Computed values

cubic InN4Ti3 in Pm-3m, #221, O_N (next to 6 Ti), 1 in 16 / GGA-PBEsol / cell parameter a: 4.347 angstrom / mean distance between the dopant and its 6 nearest neighbours: 2.340 angstrom / atomic volume change ΔΩ/Ω0: 0.690 %
WTiC2, (11-20) film, about 8 Å thick ({110} on the underlying cubic axes), with Zr for the outermost Ti / GGA-PBE / electronic density of states near the Fermi level (within about 0.2 eV): 0.466 states/eV per atom
(110) CsCl-type AlPd surface, 6.5 Å film / RPBE / electronic density of states near the Fermi level (within about 0.2 eV): 0.452 states/eV per atom
monoclinic Hf2S5Se3Zr2 in Cm, #8, nanosheet, 1 layer / DFT-LDA / theoretical direct band gap: 0.521 eV